Calculated properties

compound  space group  method  remark  enthalpy of mixing ΔH_mix from the C2/m end members CdPTe3 and CdAsTe3 [meV per atom]
AsCd2PTe6  No. 8  PBE+D3(BJ)  doubtful: the cell and its end members may not have kept one structure  2.556